First-principles data

CsCdTlCl6 [P312] | DFT-HSE06 | effective mass of electrons: 1.01 m_e
HfSn3S8 [Pm] | r²SCAN+D3(BJ) | theoretical max. energy gap near EF: 0.595 eV | theoretical electronic gap between occupied and empty levels: 0.595 eV